Simulation summary

1. BN (F-43m), O–S complex (ON–SN), Cs geometry, charge q = 0: HSE06 at r2SCAN's lattice mean separation of the defect's oxygen atom from 2 neighbouring boron atoms 1.459 Å